Simulation summary

## tetragonal Sr₃Sc₂O₅S (P4/mmm), ε_biax = +2.25% in the (001) plane
r2SCAN results
strain perpendicular to the (001) plane: -1.882 %

## B3As2Sb (I-4m2), +2% biaxial strain in the (001) plane
r2SCAN results
strain perpendicular to the (001) plane: -1.018 %

## tetragonal Ge₅Si (I4̄m2), ε_biax = +1.6% in the (001) plane
HSE06 results
strain perpendicular to the (001) plane: -0.969 %

## chalcopyrite MgSiAs2 (I-42d), -3% biaxial strain in the (001) plane
HSE06 results
strain perpendicular to the (001) plane: 4.012 %

## tetragonal lead selenide PbSe₂ (I4/mcm), ε_biax = +1.5% in the (001) plane
r2SCAN results
strain perpendicular to the (001) plane: -1.314 %

## tetragonal ordered InP₀.₈Sb₀.₂ (I4̄m2), ε_biax = -1% in the (001) plane
r2SCAN results
strain perpendicular to the (001) plane: 1.084 %

## tetragonal Ga₂AlBN₄ (P4̄2m), ε_biax = +0.75% in the (001) plane
r2SCAN results
strain perpendicular to the (001) plane: -0.724 %

## YInSc2Te2 (P4mm), +1.6% biaxial strain in the (001) plane
r2SCAN results
strain perpendicular to the (001) plane: -1.278 %

## tetragonal MgLa₂SiO₆ (I4/m), ε_biax = -2.4% in the (001) plane
r2SCAN results
strain perpendicular to the (001) plane: 1.845 %

## tetragonal ordered Pd₄Te₀.₅S₀.₅ (P4̄), ε_biax = -0.8% in the (001) plane
r2SCAN results
strain perpendicular to the (001) plane: 1.206 %

## tetragonal LaAg₂GeSi (I4mm), ε_biax = +2.4% in the (001) plane
r2SCAN results
strain perpendicular to the (001) plane: -2.131 %

## tetragonal Al₂BAs₃ (I4̄m2), ε_biax = -1.5% in the (001) plane
r2SCAN results
strain perpendicular to the (001) plane: 1.071 %

## tetragonal ordered Mg₀.₄Cd₀.₆Se (I4̄m2), ε_biax = -0.5% in the (001) plane
r2SCAN results
strain perpendicular to the (001) plane: 0.710 %

## tetragonal Ni₈Sn intermetallic (I4/mmm), ε_biax = +1.5% in the (001) plane
r2SCAN results
strain perpendicular to the (001) plane: -1.787 %

## PbGeTe4 (I422), +1% biaxial strain in the (001) plane
r2SCAN results
strain perpendicular to the (001) plane: -0.890 %

## tetragonal GeSi₂ (I4₁/amd), ε_biax = +2.4% in the (001) plane
r2SCAN results
strain perpendicular to the (001) plane: -1.715 %

## tetragonal tin silicide SnSi₂ (I4̄m2), ε_biax = -2% in the (001) plane
r2SCAN results
strain perpendicular to the (001) plane: 1.580 %

## monoclinic tin tantalum niobium oxide SnTaNbO₆ (Cm), ε_biax = +1% in the (001) plane
HSE06 results
strain perpendicular to the (001) plane: -1.644 %

## tetragonal magnesium copper hafnium telluride MgCu₂HfTe₄ (I4̄2m), ε_biax = -1% in the (001) plane
r2SCAN results
strain perpendicular to the (001) plane: 1.266 %

## tetragonal lead tin selenide PbSnSe₂ (P4/mmm), ε_biax = -1.6% in the (001) plane
r2SCAN results
strain perpendicular to the (001) plane: 0.329 %

## tetragonal strontium nickel silicide SrNiSi (P4/nmm), ε_biax = -1% in the (001) plane
r2SCAN results
strain perpendicular to the (001) plane: 0.980 %

## tetragonal Zr₂SiAsTe₂ (P4̄m2), ε_biax = +1.5% in the (001) plane
r²SCAN+D3(BJ) results
strain perpendicular to the (001) plane: -1.639 %

## tetragonal Fr₂AsCl₅ (I4mm), ε_biax = -0.75% in the (001) plane
r2SCAN results
strain perpendicular to the (001) plane: 0.767 %

## tetragonal Ag₂HgGeTe₄ (I4̄), ε_biax = +1.5% in the (001) plane
r2SCAN results
strain perpendicular to the (001) plane: -2.147 %